a-InGaZnO$_4$ (cooling rate 270 K/ps), Zn atom (bonded to 5 O; 3.86 Å from the defect) at an O vacancy holding two H (charge +2; as one H on metal and a hydroxyl; the missing O was bonded to 2 In and 2 Ga; nearest metals Ga at 1.8 Å, In at 2.0 Å, Ga at 2.4 Å, In at 2.6 Å and In at 3.7 Å) by LAK on r²SCAN geometries (remark: such values missed their lab check; a learned potential made the glass; the sign means little, as η is near 1) => nuclear quadrupole coupling constant C_Q of ⁶⁷Zn -13.0 MHz
amorphous In-Zn mixed oxide with a molar In-to-Zn ratio of 1:3, Zn atom (bonded to 4 O at 1.90 to 2.05 Å) (the lower in coupling of 2 such), defect-free, quenched sample 3 by r²SCAN with semicore states (remark: such values missed their lab check; a learned potential made the glass) => nuclear quadrupole coupling constant C_Q of ⁶⁷Zn -26.9 MHz